{"compound": "h-boron nitride", "space_group": "P6_3/mmc", "system": "complex formed by a C-on-N substitution and a Be-on-B substitution (C_{N}–Be_{B}), at the measured lattice, charge 0, spin 1, about C2v symmetry, nucleus: N with 2 B at 1.41 to 1.42 Å and 1 Be at 1.51 Å, 2.75 Å from the atom with the most spin, mean of 2 alike", "method": "DD-PBE0 on HSE06 geometries", "remark": "the ground state is unsure", "isotropic ¹⁴N hfcc [MHz]": 3.53, "axial part b of the ¹⁴N hyperfine interaction (A∥ = a_iso + 2b) [MHz]": 1.23, "¹⁴N quadrupole coupling constant e²qQ/h [MHz]": -1.70, "Voronoi atomic spin population ρ [electrons]": 0.041}
{"compound": "hexagonal gallium nitride", "system": "complex formed by a Si-on-Ga substitution and a Li-on-Ga substitution (Si_{Ga}–Li_{Ga}), charge 0, spin 1/2, about Cs symmetry, nucleus: N with 4 Ga at 1.95 Å, 3.0 Å from the atom with the most spin", "method": "DD-PBE0 on HSE06 geometries", "isotropic ¹⁴N hfcc [MHz]": 3.47, "axial part b of the ¹⁴N hyperfine interaction (A∥ = a_iso + 2b) [MHz]": 2.65, "¹⁴N quadrupole coupling constant e²qQ/h [MHz]": 0.30, "Voronoi atomic spin population ρ [electrons]": 0.046}
{"compound": "2H-aluminum nitride", "system": "complex formed by a Si-on-Al substitution and a Be-on-Al substitution (Si_{Al}–Be_{Al}), charge +1, spin 1/2, about Cs symmetry, nucleus: N with 4 Al at 1.89 Å, 2.89 Å from the atom with the most spin", "method": "HSE", "isotropic ¹⁴N hfcc [MHz]": 3.60, "axial part b of the ¹⁴N hyperfine interaction (A∥ = a_iso + 2b) [MHz]": 2.56, "¹⁴N quadrupole coupling constant e²qQ/h [MHz]": 0.20, "η": 0.39, "Voronoi atomic spin population ρ [electrons]": 0.044, "PAW-sphere s spin population of the atom [electrons]": 0.002}
{"compound": "beta-silicon nitride", "space_group": "P6_3/m", "system": "Bi-on-Si substitution (Bi_{Si}), charge -2, spin 1/2, about Cs symmetry, nucleus: N with 3 Si at 1.73 to 1.77 Å, 3.06 Å from the atom with the most spin, mean of 2 alike", "method": "HSE", "isotropic ¹⁴N hfcc [MHz]": 6.26, "axial part b of the ¹⁴N hyperfine interaction (A∥ = a_iso + 2b) [MHz]": 1.21, "¹⁴N quadrupole coupling constant e²qQ/h [MHz]": -2.27, "η": 0.19, "Voronoi atomic spin population ρ [electrons]": 0.037, "PAW-sphere s spin population of the atom [electrons]": 0.002}